PET-OMat-S (machine-learned potential) run on cubic In2Zn (Fm-3m, #225) (remark: without LO-TO splitting) finished: highest phonon wavenumber at q = 0 (without LO–TO splitting) = 115 cm-1
PET-OMAD-S (machine-learned potential) run on tetragonal Co2CaGe2 (I4/mmm, #139) (remark: without LO-TO splitting) finished: highest phonon wavenumber at q = 0 (without LO–TO splitting) = 305 cm-1
SevenNet-0 (machine-learned potential) run on fluorite-type LaH2 (remark: without LO-TO splitting) finished: highest phonon wavenumber at q = 0 (without LO–TO splitting) = 656 cm-1
PBEsol run on CsCl-type AgMg, 5 GPa (remark: without LO-TO splitting) finished: highest phonon wavenumber at q = 0 (without LO–TO splitting) = 233 cm-1
PBEsol run on rhombohedral ordered Ga0.25Al0.75N (R-3m, #166) (remark: without LO-TO splitting) finished: highest phonon wavenumber at q = 0 (without LO–TO splitting) = 807 cm-1
PBEsol run on delafossite AgRhO2 (R-3m) (remark: without LO-TO splitting) finished: highest phonon wavenumber at q = 0 (without LO–TO splitting) = 607 cm-1
PBEsol run on SrAlSiH (P3m1) (remark: without LO-TO splitting) finished: highest phonon wavenumber at q = 0 (without LO–TO splitting) = 1187 cm-1
PBEsol run on orthorhombic TaZrSi (Ima2, #46) (remark: without LO-TO splitting) finished: highest phonon wavenumber at q = 0 (without LO–TO splitting) = 399 cm-1